DFT results

| Crystal | Space group | System | Theory | Remark | Calculated direct gap Eg,dir [eV] | observed |
|---|---|---|---|---|---|---|
| BaO2 | #139 | cell parameters taken from SrO2 | r2SCAN+rVV10 | - | 2.829 | - |
| ordered Ge0.2Si0.8C | #160 | (0001)-plane biaxial strain: +3%, cell clamped out of plane | GFN1-xTB (tight binding) | - | 3.028 | - |
| B-Nb2O5 | #15 | - | PBE | - | 2.775 | Nb2O5 (orthorhombic, Pbam): band gap = 3.5 eV |
| In2AlPAs2 | P3m1 | - | LDA (VWN) | doubtful: the gap is so narrow that the bands may be crossed or inverted | 0.121 | - |
| layered α-LiAlO2 | - | (0001) plane strained biaxially by +1.2% | GW (G0W0@PBEsol) | - | 9.036 | - |
| zinc-blende GaP | - | - | revPBE | - | 2.002 | smallest direct gap = 2.74 eV (gap at the Γ point) |
| cotunnite HfO2 | #62 | (100) plane strained biaxially by -0.75% | HSE06@PBE | - | 5.074 | unstrained HfO2 (phase not stated): smallest direct gap = 5.9 eV |
| HfPtS4 | #10 | (100) plane strained biaxially by -1.2% | HSE06 | - | 1.848 | - |
| tetragonal SiS2 | #122 | (001) plane strained biaxially by +0.8% | r2SCAN | - | 3.722 | - |
| ordered SnHf0.5Zr0.5O3 | #99 | - | HSE06@PBE | - | 2.973 | - |
| SrPbSn2O6 | #25 | - | PBE+U | - | 1.746 | - |
| ordered LaCl1.5Br1.5 | #174 | - | PBE | - | 3.534 | - |